Computed values

compound, space group, system, theory, remark, result
β-Ga2O3, -, "Ga_i-Mg_Ga associate, charge +2, on the Ga site with 4 O at 1.84 to 1.87 Å and the Ga site with 6 O at 1.94 to 2.07 Å, atom: O with 3 Ga at 1.88 to 2.03 Å and 1 Mg at 1.98 Å, 2.0 Å from the defect", PBEsol ΔSCF on r2SCAN geometries, such values missed their lab check, O 1s BE shift referenced to the same crystallographic site in the pristine host 0.71 eV; O 1s core-level shift with respect to the site-averaged pristine bulk value 0.82 eV
aqueous oxidation of the Si-H bond of SiH(SiH3)2-H (a cluster model of silicon) by H2O2 with HCl, -, "+3 explicit H2O, [preassociated etchant] = 1 M, one-step oxidation", ωB97M-V/SMD//B3LYP-D4, "this method missed its lab check; the change with temperature is unreliable; probably too high, as this functional overestimates saddles with a long O-O bond", activation free energy at 80 °C (largest rise from the reactants or any earlier minimum) 149.2 kJ mol⁻¹; common logarithm of the transition-state theory (TST) rate per bond per second with 1 molar pre-associated etchant at 80 °C -9.2
"nitrogen incorporated in place of oxygen in an amorphous oxide of In, Ga and Zn in the atomic ratio 2:1:3", -, "first shell of the O site before the defect is introduced: Ga at 1.78 Å, Zn at 1.88 and 1.97 Å", DFT-r2SCAN, "a learned potential made the glass; not checked against measurements, and a related check on crystals missed; one site in one model", reaction energy ΔE for V_O (charge 0) + ½N2 → filled site (charge -1) with E_F at the conduction band minimum (negative if favourable) 1.11 eV; reaction energy ΔE for V_O (charge +2) + ½N2 → filled site (charge -1) with E_F at the conduction band minimum (negative if favourable) 1.38 eV
surface dissociation step IrCl(CO)2* + * → Ir(CO)2* + Cl* on Al/Ir-terminated IrAl(110), -, -, rev-vdW-DF2, -, "breaking Ir-Cl bond distance at the TS 3.21 Å; abs(ν_imag) at the TS, rigid slab 24 cm^-1; net QTAIM charge on the adsorbate in the transition state -1.63 e; ΔZPE‡ (forward) 0.00 eV"
bilayer of a-HfO2 on top of a-InGa3Zn2O8, -, In atom (bonded to 5 O at 2.04 to 2.19 Å; 3.1 Å from the defect's centre; 3.4 Å into the amorphous InGa3Zn2O8 from the interface) at C on O's site with added H (charge +4; spin moment 1 μB; 1.0 Å into the amorphous InGa3Zn2O8 from the interface) in a stack, HSE06 ΔSCF, atoms' shifts narrowly missed their lab check; one small model of the interface; the mean of any spin-split line; includes a wider rearrangement of the stack; atoms move off their sites; a lower structure may be missing, "In 3d BE shift (reference: mean peak position inside the amorphous InGa3Zn2O8, defect absent) 0.66 eV"
F* on clean InAs(110), -, adsorbate surface density 0.64 × 10¹⁸ m⁻², r2SCAN+rVV10, "this method missed its lab check; a self-trapped state could be lower; the gap nearly closes, so it's sensitive to the cell and method", "adsorption energy, defined as E(adsorbate/surface) − E(surface) − E(free adsorbate) -3.54 eV; E_ad referenced to 0.5 F2 -2.67 eV"
O vacancy capturing one H in amorphous In-Zn-O (In:Zn = 1:2), -, -, DFT-HSE06, "a learned potential made the glass; not checked against measurements; the RPA puts such levels lower in energy; some of its traps are shallow in r2SCAN, and may ionise in a larger cell", "standard deviation of the ε(+1/-1) transition level across defect sites 0.26 eV; standard deviation of the (+1/-1) charge transition level over sites, after any downhill hop in each charge state 0.24 eV"
monoclinic HfO2, No. 14, "K hopping between interstitial positions, path: the lowest for long-range travel along one line, charge +1", DFT-r2SCAN, a rival form or path lies close; not checked against measurements, "lowest principal component of the activation elastic dipole tensor, transition state minus the orientation average of the ground state (positive if the crystal expands) -1.3 eV; ΔP_2 (ΔP_1 ≤ ΔP_2 ≤ ΔP_3), principal values of the saddle-point elastic dipole minus the orientation-averaged ground-state dipole, positive = expansive 15.2 eV; max. principal value of the migration dipole tensor, transition state minus orientational average of the ground state (> 0 for expansion) 17.7 eV"
the gas-phase dissociative electron attachment e⁻ + SH → S + H⁻, -, -, CCSD(T)//ωB97X-D3(BJ), not checked against measurements, 0 K thermochemical threshold energy 2.87 eV
"hydrogen-terminated Si0.5Ge0.5(100) (2×1 reconstruction, one hydrogen atom at each end of every dimer)", -, "band of the Ge-H stretch of GeH bonded to three Si (one mode per cell) at the reacting site after the step Si-H* + MoO2Cl2 → Si-MoO2Cl* + HCl, simulation cell of 1.2 nm²", DFT-PBEsol, one random arrangement of the alloy; the product may have lower forms, ν̃_harm 2031 cm^-1
Pca2₁ HfO2 with 12.5% Ti on the cation sites, -, "film orientation (001), biaxial strain +2%, alloy model: one Hf28Ti4O64 SQS, domain state: single, tensor axes: 1 = long axis, 3 = P direction from the fluorite reference", r2SCAN+rVV10, not checked against measurements, piezoelectric tensor component e33 -3.13 C/m²; piezoelectric tensor component e31 -5.89 C/m²; piezoelectric tensor component e32 -3.28 C/m²; piezoelectric tensor component e15 -0.87 C/m²; piezoelectric tensor component e24 0.30 C/m²
the gas-phase dissociative electron attachment e⁻ + PdO(OH) → Pd(OH)⁻ + O, -, -, ωB97M-V//ωB97X-D3(BJ), not checked against measurements, 0 K thermochemical threshold energy 1.31 eV
oxygen vacancy (V_O) close to the interface between amorphous Al2O3 and amorphous InGa3Zn2O8, -, "5.1 Å into the amorphous Al2O3 from interface 2, total charge +1, reaction: H in the O vacancy → the vacancy + H on a nearby anion", HSE06 + transition-state theory with a kT/h prefactor, one path at one site in one model; not checked against measurements, log10 of the zero-point-energy-corrected forward reaction frequency in Hz (s⁻¹) at 125 °C -10.0; log10 of the zero-point-energy-corrected forward reaction frequency in Hz (s⁻¹) at 400 °C -0.4
"initially bare Mo(110), after adsorbing 1.2 Br per nm²", -, 0.84 nm² cell, r2SCAN+rVV10, -, "mean Bader charge before modification of surface Mo bonded to 1 Br of the added atoms -0.07 e; mean Bader charge of surface Mo bonded to 1 added Br, after modification 0.09 e; d_bb(Mo–Mo), mean over intact back bonds, before modification, surface Mo bonded to 1 added Br 2.695 Å; average length of the unbroken Mo–Mo back bonds after surface modification, for surface Mo atoms with 1 added Br attached 2.720 Å"
"the aqueous conversion of [CeF5(H2O)]²⁻ (octahedral, doublet) to [CeF5]²⁻ (trigonal bipyramidal, doublet)", -, balanced by liquid water, ωB97M-V/SMD//B3LYP-D4 with 12 explicit outer waters and a learned potential's vibrations, not checked against measurements; unsure by about 10 kJ/mol, "standard Gibbs energy change (ΔG°, 25 °C) 21.0 kJ mol⁻¹"
an isolated pair of neutral Nb and Ru atoms, -, "lowest electronic state found, head-on collision, by centre-of-mass energy", scalar-relativistic CCSD(T), not checked against measurements, apsis of the collision at 1 eV 1.588 Å; apsis of the collision at 3 eV 1.549 Å; apsis of the collision at 10 eV 1.457 Å; apsis of the collision at 30 eV 1.313 Å; apsis of the collision at 100 eV 1.107 Å; apsis of the collision at 300 eV 0.902 Å
Sc3Ni2Si3, No. 63, "structure optimized with r2SCAN, axes chosen so that c > b > a", LAK + Boltzmann transport with a constant relaxation time, the same calculation in r2SCAN missed its lab check on Hall coefficients for a constant mean free path, "low-field ordinary Hall constant at 295 K for a field applied along the a direction (positive if hole-like) -4.98 ×10⁻¹⁰ m³/C; ordinary R_H at 295 K (H ∥ b, low-field limit, negative if electron-like) 4.68 ×10⁻¹⁰ m³/C; ordinary weak-field Hall coefficient at 295 K with the field along the c axis (negative for electron-like carriers) 10.2 ×10⁻¹⁰ m³/C; direction-averaged ordinary low-field Hall coefficient R_H at 295 K (negative for electrons) 3.30 ×10⁻¹⁰ m³/C"
dissociation of adsorbed CH3C(CH)CC(CH)CH3 into adsorbed CH3C(C)CC(CH)CH3 and H on Ru(10-11), -, -, harmonic transition-state theory on r2SCAN+rVV10//rev-vdW-DF2, the same calculation in rev-vdW-DF2 missed its lab check on barriers, log10 of the rate constant of the forward reaction in s⁻¹ at 200 °C 7.8; log10 of the rate constant of the forward reaction in s⁻¹ at 300 °C 8.8; log10 of the rate constant of the forward reaction in s⁻¹ at 400 °C 9.5; log10 of the reverse reaction rate per site in s⁻¹ at unit coverages and 300 °C 4.6
amorphous TiO2 surface with an OH density of 4.1 nm⁻², -, "reaction Ru(tmm)(CO)3 → Ru(tmm)(CO)2* + CO (Ru(tmm)(CO)3 = tricarbonyl(trimethylenemethane)ruthenium) at a full inhibitor layer of butanethiol (bound by BuSH + OH* → C4H9S* + H2O; 2.7 per nm²), less one molecule per cell,, lateral cell area 1.46 nm², under 10 Pa of gas", transition-state theory on optB88-vdW//r2SCAN+rVV10, "not checked against measurements; from a constrained structure, not a true saddle; one patch of a glass that a learned potential made; with estimated vibrations", "log10 of the net turnover frequency in s⁻¹ at 150 °C, neglecting competing reactions -12.6; log10 of the net turnover frequency in s⁻¹ at 250 °C, neglecting competing reactions -10.3; log10 of the net turnover frequency in s⁻¹ at 350 °C, neglecting competing reactions -8.8"
the gas-phase reaction Mo(C6H6)2 → Mo(C6H6) + C6H6, -, -, r2SCAN-D4//PBE0-D3(BJ), not checked against measurements, ΔH_rxn at 298 K 344.1 kJ mol⁻¹
gas-phase reaction ZrF4(py) → ZrF4 + pyridine, -, py: pyridine, a collision-limit estimate on r2SCAN-D4//PBE0-D3(BJ), not checked against measurements, upper-limit estimate of log10(k_∞ / s⁻¹) at T = 200 °C 6.6; upper-limit estimate of log10(k_∞ / s⁻¹) at T = 300 °C 8.5; upper-limit estimate of log10(k_∞ / s⁻¹) at T = 400 °C 9.9
polar o-Hf0.5Zr0.5O2 with 6.25% of the cations replaced by Ga and 1.56% of the O sites left vacant as compensation, -, "on a (001) polar-phase template at 0% epitaxial strain, in its own energetically favored orientation, one Hf15Zr15Ga2O63 quasirandom configuration", r2SCAN+rVV10, -, average Bader charge per Ga atom 2.01 e; average Bader charge per Hf atom 2.73 e; average Bader charge per Zr atom 2.69 e; average Bader charge per O atom -1.35 e
amorphous oxide with a metal composition of In:Ga:Zn = 1:1:2, -, "O atom (bonded to 1 In and 3 Zn; 2.91 Å from the defect) at an O vacancy holding one H (charge +1; as H on metal; the missing O was bonded to 2 In and 2 Zn; nearest metals In at 1.9 Å, Zn at 2.5 Å, In at 2.6 Å, Zn at 3.0 Å and Zn at 3.4 Å)", DFT-r2SCAN, such values missed their lab check; a learned potential made the glass, ¹⁷O QCC (C_Q) -4.05 MHz; quadrupolar asymmetry parameter η_Q 0.16
Cl⁺ fragment ion production via e⁻ + ZnCl2(C2H4) → ZnCl(C2H4) + Cl⁺ + 2e⁻ in the gas phase, -, -, B2GP-PLYP-D3(BJ)//ωB97X-D3(BJ), not checked against measurements, 0 K thermochemical threshold energy 17.08 eV
gas-phase reaction RuO4 + SiH(OSiH3)3 → RuH(O)3(OSi(OSiH3)3), -, second reactant: a molecular model of a hydride; surface modeled: silica, PBE0-D3(BJ)//ωB97X-D3(BJ), "not checked against measurements; a species has a lower, rearranged form", heat of reaction ΔH at 298 K -48.5 kJ mol⁻¹
InP, No. 216, "Te replacing P at the coherent twin interface with (111) twin plane, rotation twin, q = +1, ΔE = E(defect at twin) − E(defect in bulk on the polar fault's lower-energy side)", r2SCAN (VASP), not checked against measurements; uncertain by about 0.005 eV from the potential step across the fault, "segregation energy in a hexagonally stacked layer 1.3 Å from the fault centre towards the cation face -0.007 eV; site energy at 2.1 Å from the fault center toward the anion face (cubic stacking) 0.010 eV; E_site at d = 4.7 Å from the fault center (cation-face side, cubic layer) -0.004 eV; site energy at 5.6 Å from the fault center toward the anion face (cubic stacking) 0.015 eV"
non-crystalline InGaZnO4, -, "O atom (bonded to 1 In, 1 Ga and 1 Zn; to 1 In, 2 Ga and 1 Zn without the defect; 2.63 Å from the defect) at an O vacancy holding one H (charge +1; as H on metal; the missing O was bonded to 1 In, 1 Ga and 1 Zn; nearest metals Zn at 2.0 Å, Ga at 2.0 Å, In at 2.5 Å, Ga at 2.7 Å and Ga at 3.1 Å)", LAK on r2SCAN geometries, "such values missed their lab check; a learned potential made the glass; the sign means little, as η is near 1", ¹⁷O QCC (C_Q) -3.39 MHz
amorphous In-Ga-Zn oxide (In:Ga:Zn = 1:4:1), -, "O atom (bonded to 1 In and 2 Ga; 3.24 Å from the defect) at an O vacancy (charge 0; the missing O was bonded to 1 In and 2 Ga; nearest metals Ga at 1.3 Å, Ga at 1.7 Å, In at 2.5 Å, Ga at 3.1 Å and Ga at 3.4 Å)", HSE06 on r2SCAN geometries, such values missed their lab check; a learned potential made the glass, ¹⁷O QCC (C_Q) 4.99 MHz
bare (100) face of TiN, -, "Hf atom (bonded to 4 I, and to N of the surface) of intact adsorbed HfI4, adsorbed at a surface density of 0.86 × 10¹⁴ per cm²", r2SCAN ΔSCF on r2SCAN+rVV10 geometries, "its lab check passed, but had no case like this; its calibration, in a metal, may not carry over; less sure for a transition metal in a compound", "Hf 4f7/2 BE (vs. E_F, one-point calibration to experiment) 15.72 eV"
organosilicate glass (SiCOH) with one methyl group to each Si (modelled as Si22C22O33H66), -, "reaction Si-O + HCl → Si-Cl + H-O of one molecule with one Si-O bond, at one 1.63 Å bond picked as typical, with the attacked Si bonded to 3 O and 1 C, and the leaving O to 2 Si at an angle of 145° to the bond", r2SCAN on r2SCAN+rVV10 geometries, not checked against measurements; the glass is a bond-switching model, relative energy ΔE of the reactant complex (free gas + empty glass = 0) -0.28 eV
RuAl, No. 221, "(5 4 -1) free surface, stepped surface with (110) terraces, unreconstructed", RPBE on rescaled PBEsol geometries, not checked against measurements, surface formation energy 2.22 J m⁻²
h-BN, -, point defect As_i, DD-RSH-CAM, a lower state may be missing; this method missed its lab check, (-/0) acceptor level above the valence band 3.93 eV; (-/0) acceptor level below the conduction band 2.80 eV; (2-/-) double acceptor level above the valence band 5.82 eV; (2-/-) double acceptor level below the conduction band 0.91 eV